DFT results

Sc2Zr3N4 (space group No. 164), dilute Cr dopant; r2SCAN meta-GGA; solution energy of Cr: 1.35 eV; chromium solution energy E_sol at saturation: 1.35 eV; volume change per Cr solute atom: -6.4 Å3
Mo4GaAlC2 (0001) (space group No. 187); RPA, on RPBE's structures; RPA adsorption energy of CO: -1.82 eV
ScZrRu2 (space group No. 225); r2SCAN meta-GGA; modulus of rigidity: 83 GPa; Young modulus: 215 GPa
TlLa3O6 (1 1 0) (space group No. 36); HSE06, as a correction to r2SCAN; electron affinity (EA) from the HSE06 hybrid functional: 2.52 eV; HSE06 ionization potential of the most stable surface: 5.86 eV